| Compound | Case | Functional | Remark | Adsorption energy for molecular (undissociated) adsorption, negative if favourable [eV] |
|---|---|---|---|---|
| clean TiSi₂(001) with the C54 structure | H2O adsorbed on a full inhibitor layer of acetic acid (bound by AcOH → C2H3O2* + H*; 3.2 per nm²), in-plane cell area 1.57 nm² | rev-vdW-DF2//r2SCAN+rVV10 | r2SCAN+rVV10 missed its lab check on layers' densities and losses; includes a rearrangement of the surface; the slab has a lower form | -0.78 |
| Ru(0001) (clean surface) | RuO4 adsorbed on a full inhibitor layer of 1-hexyne (bound by BuCCH → C6H9* + ½ H2; 6.3 per nm²), less one molecule per cell,, in-plane cell area 1.57 nm² | r2SCAN+rVV10 | not checked against measurements; it binds more strongly between the inhibitors; the adsorbed precursor is ionized, so this holds only at about one per cell | -0.84 |
| 0.50 ML O/Mo(110) in the (2×1) phase (3-fold hollow sites) | tetrakis(dimethylamido)hafnium adsorbed on a full inhibitor layer of aniline (bound by aniline → C6H6N* + ½ H2; 3.9 per nm²), in-plane cell area 1.82 nm² | rev-vdW-DF2//r2SCAN+rVV10 | not checked against measurements | -0.66 |
| amorphous SiO2 with 4.1 OH per nm² | bis(ethylcyclopentadienyl)ruthenium adsorbed on a full inhibitor layer of (dimethylamino)dimethyl(3,3,3-trifluoropropyl)silane (bound by SiMe2(C2H4CF3)(NMe2) + H* → SiC5H10F3* + C2H7N; 2.1 per nm²), 1.45 nm² cell | optB88-vdW//r2SCAN+rVV10 | not checked against measurements; one patch of a glass that a learned potential made; the slab has a lower form | -1.09 |
| AlN(0001), with NH2 on three in four of the top Al atoms and NH3 on the rest, carrying the product of Ru(dmbd)(CO)3 → Ru(dmbd)(CO)2* + CO | H2 adsorbed, 1.00 nm² cell | rev-vdW-DF2//r2SCAN+rVV10 | not checked against measurements; the polar slab has an unscreened field; the precursor's own reaction is doubtful | -0.08 |
| Ta(110) (clean surface) | MoF6 adsorbed, in-plane cell area 1.23 nm² | optB88-vdW//r2SCAN+rVV10 | not checked against measurements; the adsorbed molecule has a nearly broken bond | -3.41 |
| pristine TiN(100) | tricarbonyl(trimethylenemethane)ruthenium adsorbed on a full inhibitor layer of CF3C2H4SH (bound by CF3C2H4SH → C3H4SF3* + ½ H2; 5.6 per nm²), in-plane cell area 1.78 nm² | rev-vdW-DF2//r2SCAN+rVV10 | not checked against measurements | -0.22 |
| amorphous HfO₂ with 6.7×10¹⁴ OH/cm² | tris(cyclopentadienyl)lanthanum adsorbed, in-plane cell area 1.19 nm² | ωB97M-V//r2SCAN+rVV10 | not checked against measurements; one patch of a glass that a learned potential made | -1.75 |
| bare Co(0001) | dicarbonyl(cyclopentadienyl)(ethyl)ruthenium adsorbed, 0.84 nm² cell | RPBE//r2SCAN+rVV10 | not checked against measurements | 0.43 |
| bare Si-Co-Si-terminated CoSi₂(111) surface | tricarbonyl(trimethylenemethane)ruthenium adsorbed on a full inhibitor layer of (dimethylamino)trimethylsilane (bound by SiMe3(NMe2) → SiC5H14N* + H*; 2.7 per nm²), in-plane cell area 1.10 nm² | optB88-vdW//r2SCAN+rVV10 | not checked against measurements | -0.66 |
| β-phase Si₃N₄ (0001) facet with areal densities [Si-H] = 6.0 nm⁻² and [NH] = 6.0 nm⁻² | tetrakis(dimethylamido)hafnium adsorbed, in-plane cell area 1.50 nm² | rev-vdW-DF2//r2SCAN+rVV10 | not checked against measurements | -0.65 |
| W(110) (clean surface) | ZrCl4 adsorbed on a full inhibitor layer of aniline (bound by aniline → C6H6N* + ½ H2; 2.7 per nm²), less one molecule per cell,, in-plane cell area 1.48 nm² | rev-vdW-DF2//r2SCAN+rVV10 | not checked against measurements | -2.68 |
| pristine NiAl(110) | tetrakis(tert-butoxo)hafnium adsorbed, in-plane cell area 0.92 nm² | r2SCAN+rVV10 | not checked against measurements; crowded by its periodic images | -1.99 |
| Cu(111) (clean surface) | bis(cyclopentadienyl)dimethylhafnium adsorbed on a full inhibitor layer of butanethiol (bound by BuSH → C4H9S* + ½ H2; 6.1 per nm²), in-plane cell area 1.48 nm² | rev-vdW-DF2//r2SCAN+rVV10 | not checked against measurements | -0.42 |
| Pt(111) (clean surface) | MoCl5 adsorbed on a full inhibitor layer of butanal (bound by butanal → C4H7O* + ½ H2; 5.4 per nm²), less one molecule per cell,, in-plane cell area 1.67 nm² | rev-vdW-DF2//r2SCAN+rVV10 | not checked against measurements; it binds more strongly between the inhibitors; the adsorbed precursor is ionized, so this holds only at about one per cell; the reference layer relaxed to a lower form | -0.78 |
| Si0.5Ge0.5(100)-(2×1), with one H on each dimer atom | tricarbonyl(2,3-dimethylbutadiene)ruthenium adsorbed, 1.22 nm² cell | optB88-vdW//r2SCAN+rVV10 | not checked against measurements; one random arrangement of the alloy | -0.73 |